[MACE-MPA-0 (machine-learned potential)] ordered WSe0.5Te1.5 (space group P3m1) (remark: doubtful: it includes the strain energy of another functional's geometry): E_form = -0.2 eV/atom
[DFT-PBE] In5N2Sb3 (space group I-4m2): E_form = 0.3 eV/atom
[rev-vdW-DF2] Ga6Se2Te7 (space group C2/m): E_form = -0.2 eV/atom
[DFT-r2SCAN] ordered Ta0.5Nb0.5Si (space group R-3m): E_form = -0.1 eV/atom
[PBE+D3(BJ)] AlB7P8 (space group Imm2): E_form = 0.2 eV/atom
[DFT (LDA)] Ba2Hf2N3F3 (space group P4mm) (remark: doubtful: it includes the strain energy of another functional's geometry): E_form = -2.4 eV/atom
[PBE+D3] LuAl3O6 (space group R3) (remark: doubtful: it includes the strain energy of another functional's geometry): E_form = -3.2 eV/atom
[DFT-PBEsol] ZrTaTi2Si4 (space group Pmm2): E_form = -0.5 eV/atom
[DFT (LDA)] Co2Si (dicobalt silicide) (space group Fm-3m), in the ferromagnetic phase (remark: doubtful: it includes the strain energy of another functional's geometry): E_form = -0.3 eV/atom [lab value: Co2Si (Pnma): formation enthalpy -117.2 kJ/mol (298 K)]
[DFT-PBE] Sr2TiMnS6 (space group Fm-3m) (remark: doubtful: it includes the strain energy of another functional's geometry): E_form = -1.4 eV/atom
[DFT-PBEsol] RhCo (space group Fd-3m): E_form = 0.1 eV/atom
[MACE-MPA-0 (machine-learned potential)] BaPbO2 (space group Pma2): E_form = -2.0 eV/atom
[AM05] CoNiCu (space group I4mm): E_form = 0.1 eV/atom
[RPBE] NbTi2Si6 (space group C222) (remark: doubtful: it includes the strain energy of another functional's geometry): E_form = -0.5 eV/atom
[DFT-r2SCAN] W4CoNi (space group R-3m) (remark: doubtful: it includes the strain energy of another functional's geometry): E_form = 0.8 eV/atom
[TPSS] cubic PbTiO3 (space group Pm-3m): E_form = -2.4 eV/atom [lab value: PbTiO3 (tetragonal, P4mm): formation enthalpy -1145.2 kJ/mol (298 K)]
[r2SCAN+rVV10] ordered In0.5Ga0.5Se0.5Te0.5 (space group R3m) (remark: doubtful: it includes the strain energy of another functional's geometry): E_form = -0.5 eV/atom
[r2SCAN+rVV10] VIn3O6 (space group R3) (remark: doubtful: it includes the strain energy of another functional's geometry): E_form = -2.1 eV/atom
[PET-MAD-S 1.6 (machine-learned potential)] ordered CsCdSbSe0.5S2.5 (space group Cm): E_form = -0.8 eV/atom
[MACE-MPA-0 (machine-learned potential)] Nb2ZrN3 (space group P-3m1): E_form = -1.3 eV/atom
[PET-OMat-S (machine-learned potential)] Re3B (space group Cmcm): E_form = -0.2 eV/atom
[DFT-PBE] Y5Fe8Ni2 (space group I-4): E_form = -0.1 eV/atom
[DFT-PBE] LiScAlNbO6 (space group Pm) (remark: doubtful: it includes the strain energy of another functional's geometry): E_form = -2.8 eV/atom
[DFT (LDA)] ordered Al2Se1.5Te1.5 (space group P2/m) (remark: doubtful: it includes the strain energy of another functional's geometry): E_form = -0.6 eV/atom
[DFT (LDA)] NbCrC (space group P3m1): E_form = -0.3 eV/atom
[DFT-PBE] ordered TlGaSe0.5Te1.5 (space group Cmcm): E_form = -0.4 eV/atom
[PET-OMat-S (machine-learned potential)] Pb3HgS4 (space group R-3m): E_form = -0.4 eV/atom
[PBE+D3(BJ)] Mo3ReS6Se2 (space group P3m1): E_form = -0.8 eV/atom
[PET-OMat-S (machine-learned potential)] V2WNb (space group Fm-3m): E_form = 0.0 eV/atom
[SevenNet-l3i5+D3(BJ) (machine-learned potential)] Na3TiF8 (space group Cmcm): E_form = -2.9 eV/atom
[DFT (LDA)] ordered SnZr0.5Ti0.5O3 (space group P4mm): E_form = -2.6 eV/atom
[PET-MAD-S 1.6 (machine-learned potential)] NbMoN2 (space group Cm): E_form = -0.9 eV/atom